Computed values

We ran PBEsol+SOC on HfTa₂TiO₈ (P2/m, no. 10) (at p = 7.5 GPa) and found that its density of electronic states g(E) within roughly 0.4 eV on either side of the Fermi level is 0.414 states/eV per atom, its maximum atom-resolved spin moment is 0.750 μ_B and its maximum absolute site-resolved orbital moment m_orb is 0.043 μ_B.

When CuP₂MoSe₆ (C2, no. 5) is calculated with PBEsol+SOC, the net spin moment is 0.30 Bohr magnetons per atom.